DFT results

| crystal | method | remark | activation energy relative to the separately adsorbed reactants [eV] |
|---|---|---|---|
| MoO₂Cl₂ + SiCl₃ → MoO₂Cl + SiCl₄ reaction with all species adsorbed on the Si-terminated (112) surface of the tetragonal phase of MoSi₂ | r2SCAN+rVV10//rev-vdW-DF2 | the same calculation in rev-vdW-DF2 missed its lab check; further bonds break past the saddle | 1.51 |